Computed values

amorphous InGaZnO4 of low density (4.75 g/cm³), Ga atom (bonded to 4 O; 3.30 Å from the defect) at an O vacancy (charge +2; the missing O was bonded to 2 Ga and 2 Zn; nearest metals Ga at 1.7 Å, Zn at 2.1 Å, Ga at 2.5 Å, Zn at 2.7 Å and Ga at 3.1 Å) / HSE06 on r2SCAN geometries (remark: such values missed their lab check; a learned potential made the glass; includes a lasting rearrangement of the glass) / C_Q(⁷¹Ga): 27.3 MHz
Ga2O3 (amorphous), Ga atom (with a share of the trapped electrons; neighbours O at 1.90, 1.92 and 1.93 Å; nearest metal Ga at 2.42 Å; 1.56 Å from the defect) at an O vacancy with one H 2.1 Å away (charge -1; as H on metal; the missing O was bonded to 3 Ga; the metals nearest to the vacant site are Ga at 1.4 Å, Ga at 1.6 Å, Ga at 2.2 Å, Ga at 3.2 Å and Ga at 3.6 Å) / LAK on r2SCAN geometries (remark: such values missed their lab check; a learned potential made the glass; metals trap two of the electrons) / C_Q(⁷¹Ga): 34.1 MHz / EFG asymmetry parameter η: 0.74
Ga-Zn-O in the amorphous phase (Ga:Zn at. ratio 1:2), Ga atom (bonded to 4 O; 2.86 Å from the defect) at an O vacancy holding one H (charge -1; as H on metal; the missing O was bonded to 1 Ga and 2 Zn; nearest metals Zn at 1.5 Å, Ga at 1.6 Å, Zn at 1.9 Å, Ga at 3.2 Å and Zn at 3.2 Å) / HSE06 on r2SCAN geometries (remark: such values missed their lab check; a learned potential made the glass; metals trap two of the electrons, and in HSE06 such forms are almost never as stable as charge +1) / C_Q(⁷¹Ga): 8.1 MHz
amorphous Ga-Zn oxide (Ga:Zn = 5:1), Ga atom (neighbours O at 1.90, 1.92, 1.94 and 2.05 Å; H at 1.60 Å; nearest metal Ga at 2.80 Å; 1.6 Å from the defect) at two interstitial H from a split H2 (charge 0; as one H on metal and a hydroxyl; the metals nearest to either H are Ga at 1.6 Å, Ga at 2.4 Å, Ga at 2.5 Å, Zn at 2.8 Å and Ga at 3.0 Å) / HSE06 on r2SCAN geometries (remark: such values missed their lab check; a learned potential made the glass) / C_Q(⁷¹Ga): 20.5 MHz / EFG asymmetry parameter η: 0.62
non-crystalline In–Ga–Zn oxide with [In]:[Ga]:[Zn] = 2:3:1, Ga atom (neighbours O at 1.83, 1.84 and 1.85 Å; H at 1.62 Å; nearest metal Ga at 3.19 Å; 1.62 Å from the defect) at an O vacancy holding one H (charge +1; as H on metal; the missing O was bonded to 2 In and 2 Ga; nearest metals Ga at 1.9 Å, In at 2.3 Å, Ga at 2.5 Å, In at 2.8 Å and Ga at 3.6 Å) / LAK on r2SCAN geometries (remark: such values missed their lab check; a learned potential made the glass) / C_Q(⁷¹Ga): 2.9 MHz / EFG asymmetry parameter η: 0.64
Ga-Zn-O in the amorphous phase (Ga:Zn at. ratio 2:1), Ga atom (bonded to 4 O; 3.56 Å from the defect) at an O vacancy with one H 2.6 Å away (charge -1; as H on metal; the missing O was bonded to 3 Ga; the metals nearest to the vacant site are Ga at 1.4 Å, Ga at 1.6 Å, Ga at 2.2 Å, Ga at 3.4 Å and Zn at 3.4 Å) / LAK on r2SCAN geometries (remark: such values missed their lab check; a learned potential made the glass; metals trap two of the electrons) / C_Q(⁷¹Ga): -9.1 MHz
non-crystalline In–Ga–Zn oxide with [In]:[Ga]:[Zn] = 1:3:6, Ga atom (bonded to 4 O at 1.78 to 1.95 Å), quenched sample no. 6, free of defects / r2SCAN with semicore states (remark: such values missed their lab check; a learned potential made the glass) / C_Q(⁷¹Ga): -32.6 MHz
amorphous In-Ga-Zn oxide (In:Ga:Zn = 3:2:1), Ga atom (neighbours O at 1.98, 2.01, 2.03, 2.07 and 2.32 Å; H at 1.59 Å; nearest metal In at 3.20 Å; 1.59 Å from the defect) at interstitial H (charge -1; as H on metal; nearest metals Ga at 1.6 Å, Ga at 2.9 Å, In at 3.0 Å, Zn at 3.5 Å and Ga at 3.5 Å) / LAK on r2SCAN geometries (remark: such values missed their lab check; a learned potential made the glass; usually not the lowest form at this charge; the sign means little, as η is near 1) / C_Q(⁷¹Ga): -29.6 MHz / EFG asymmetry parameter η: 0.97
In-Ga-O in the amorphous phase (In:Ga at. ratio 2:1), Ga atom (bonded to 5 O; 3.88 Å from the defect) at an O vacancy holding one H (charge +1; as H on metal; the missing O was bonded to 4 In; nearest metals In at 2.0 Å, In at 2.3 Å, In at 2.4 Å, In at 2.5 Å and In at 3.3 Å) / HSE06 on r2SCAN geometries (remark: such values missed their lab check; a learned potential made the glass; includes a lasting rearrangement of the glass) / C_Q(⁷¹Ga): -9.8 MHz
In-Ga-O in the amorphous phase (In:Ga at. ratio 1:5), Ga atom (bonded to 4 O at 1.82 to 1.89 Å) (the 3rd highest in coupling of 5 such), quenched sample no. 6, free of defects / LAK on r2SCAN geometries (remark: such values missed their lab check; a learned potential made the glass) / C_Q(⁷¹Ga): -13.0 MHz
Ga-Zn-O in the amorphous phase (Ga:Zn at. ratio 1:1), Ga atom (bonded to 4 O; 3.86 Å from the defect) at an O vacancy holding two H (charge 0; as two H on metals; the missing O was bonded to 2 Ga and 1 Zn; nearest metals Ga at 1.8 Å, Zn at 2.0 Å, Zn at 3.0 Å, Zn at 3.1 Å and Ga at 3.2 Å) / LAK on r2SCAN geometries (remark: such values missed their lab check; a learned potential made the glass; includes a lasting rearrangement of the glass) / C_Q(⁷¹Ga): 5.3 MHz
In-Ga-O in the amorphous phase (In:Ga at. ratio 1:2), Ga atom (bonded to 4 O; 3.59 Å from the defect) at an O vacancy (charge 0; the missing O was bonded to 2 In and 1 Ga; nearest metals Ga at 1.6 Å, In at 1.7 Å, In at 2.7 Å, In at 2.9 Å and Ga at 3.4 Å) / LAK on r2SCAN geometries (remark: such values missed their lab check; a learned potential made the glass) / C_Q(⁷¹Ga): -6.8 MHz